Computed values

Formula; Space group; Method; Remark; Result
Nb8RhSi2Sb4; #121; DFT-r2SCAN; -; "number of electrons in occupied 4d states per Nb atom 4.4; niobium 4d band centre (filled states only, Fermi level at zero) -2.67 eV; number of electrons in occupied 4d states per Rh atom 8.5; rhodium 4d band centre (filled states only, Fermi level at zero) -2.65 eV; number of electrons in occupied 3p states per Si atom 2.7; silicon 3p band centre (filled states only, Fermi level at zero) -4.50 eV"
Pd2InSi; P21/c; DFT-r2SCAN; -; "width of the photon-energy range with hyperbolic dispersion 0.00 eV; mean imaginary part of the interband dielectric function from 800 to 2500 nm 36"
Mg2InNpO6; #146; DFT-r2SCAN; -; "magnitude of the Np spin magnetic moment with spin-orbit coupling 1.63 μ_B; spin contribution to the total magnetic moment with SOC 1.79 μB per formula unit"
Y3Co2Ge7; #65; DFT-r2SCAN; -; mean imaginary part of the interband dielectric function from 800 to 2500 nm 29
ScFe4Ga; #216; DFT-r2SCAN; -; V/N 13.8 Å3/atom
Ti3Fe2Al3; #189; DFT-r2SCAN; -; "volume scaling exponent of the magnetic moment 3.04; bulk modulus B 111 GPa"
Mg3Ni4P4; #71; DFT-r2SCAN; -; density of states at the Fermi level 0.40 per eV per atom
La2TiZnAs2O2; #115; DFT-r2SCAN; -; density of states at the Fermi level 0.48 per eV per atom
LaMnGaO5; #55; r2SCAN+U; -; total magnetic moment per atom 0.00 Bohr magnetons per atom
AuGe2Se2; C2/m; r2SCAN+rVV10; elastically unstable; "elastic stiffness C11 31.6 GPa; elastic stiffness C12 17.9 GPa; elastic stiffness C13 20.0 GPa; elastic stiffness C22 117 GPa; elastic stiffness C23 21.1 GPa; elastic stiffness C33 80.5 GPa"
Pt2RhSb; #65; DFT-r2SCAN; -; "shortest Pt–Pt distance 2.70 Å; d_NN(Rh–Sb) 2.70 Å"
Mg2CoWO6; #14; r2SCAN+U; -; splitting between the top valence band and the next same-spin band 0.00 eV
Mg2In3CrS8; R-3m; DFT-r2SCAN; -; largest magnetic moment from the spin density integrated over an atomic sphere 2.82 μ_B
Ca2YMg2; #65; DFT-r2SCAN; -; "real part ε_1 of the complex permittivity for 633 nm light -7.5; imaginary part of the dielectric function at 633 nm 9.2"
YCuO3; #57; DFT-r2SCAN; -; energy offset between the first and second valence bands 0.03 eV
Cs4Ga5Al; #5; DFT-r2SCAN; -; "mean Bader atomic volume of cesium 46.8 Å³; mean Bader atomic volume of gallium 40.5 Å³; mean Bader atomic volume of aluminum 17.2 Å³"
Y2NiGe6; #38; DFT-r2SCAN; -; "imaginary part of the dielectric constant due to interband transitions at 0.5 eV 52; imaginary part of the dielectric constant due to interband transitions at 0.75 eV 45; imaginary part of the dielectric constant due to interband transitions at 1 eV 44; imaginary part of the dielectric constant due to interband transitions at 1.25 eV 30; imaginary part of the dielectric constant due to interband transitions at 1.5 eV 28; imaginary part of the dielectric constant due to interband transitions at 2 eV 22"
Sc3SiTe2; #12; DFT-r2SCAN; -; "ħω_p (intraband, unscreened) 3.29 eV; lowest unscreened intraband plasma energy over electric-field directions 2.77 eV; energy of the lowest-lying plasmon 0.86 eV; above-plasmon transparency window width 0.00 eV; solar absorptance of an opaque sample 60 %; luminous transmittance of a 10 nm thick film 38 %"
CrFe2Pt; #139; DFT-r2SCAN; -; "free-carrier plasma frequency 5.16 eV; rms Fermi velocity ⟨v_F²⟩^(1/2) 5.12 ×10⁵ m/s; interconnect figure of merit ρλ 10.4 ×10⁻¹⁶ Ω m²; smallest principal plasma frequency 4.95 eV; largest principal value of ω_p 5.57 eV; product of resistivity and electron mean free path along the most favourable axis 9.70 ×10⁻¹⁶ Ω m²"
TmPtAs; #194; DFT-r2SCAN; -; mean imaginary part of the interband dielectric function from 800 to 2500 nm 23
TaAlB4; #191; DFT-r2SCAN; -; "zz component of the Ta electric-field-gradient tensor in its principal axis system 11.4 ×10²¹ V/m²; EFG asymmetry (Ta) 0.00; Ta quadrupolar coupling constant C_Q (absolute value) 874 MHz; highest pure quadrupole resonance frequency of tantalum 187 MHz; zz component of the Al electric-field-gradient tensor in its principal axis system 0.92 ×10²¹ V/m²; EFG asymmetry (Al) 0.00"
Ru(CO)6(BF4)2; #87; r2SCAN+rVV10; -; "ab-plane hole mass 14 mₑ; m*_h,∥c 12 mₑ"
Nb3FeB7; #63; DFT-r2SCAN; -; "imaginary part of the dielectric constant due to interband transitions at 3 eV 13; imaginary part of the dielectric constant due to interband transitions at 5 eV 11"
SrPd3As; #129; DFT-r2SCAN; -; "σ_abs/V for a small spherical nanoparticle in water at λ = 400–700 nm 19 μm²/μm³; σ_abs/V for a small spherical nanoparticle in water at λ = 700–1350 nm 6.3 μm²/μm³"
C8H11N5; #2; r2SCAN+rVV10; -; conduction-band effective mass 20.00 mₑ
Ca3GeBr2; Immm; r2SCAN+rVV10; -; "effective electron mass in the a direction 0.23 mₑ; electron effective mass along the c axis 0.38 mₑ; electron m* (∥ b) 0.93 mₑ"
Na6OBr4; #167; DFT-r2SCAN; -; V/N 23.7 Å3/atom
MgNbIrZn; #216; DFT-r2SCAN; -; "mean Bader charge on magnesium atoms 1.57 e; mean Bader charge on niobium atoms 0.86 e; mean Bader charge on iridium atoms -2.25 e; mean Bader charge on zinc atoms -0.17 e"
Y2AgIn; #123; DFT-r2SCAN; -; ΔH_f -0.47 eV/atom
Y3Au2Al7; #166; DFT-r2SCAN; -; density of states at the Fermi level 0.35 per eV per atom
KPa(PO4)2; #147; DFT-r2SCAN; -; "mean Bader charge on potassium atoms 0.92 e; mean Bader charge on protactinium atoms 3.15 e; mean Bader charge on phosphorus atoms 3.86 e; mean Bader charge on oxygen atoms -1.47 e"
BaZn2In2; #139; DFT-r2SCAN; -; "reflectance at 450 nm 57 %; reflectance at 550 nm 57 %; reflectance at 633 nm 56 %; reflectance at 650 nm 55 %"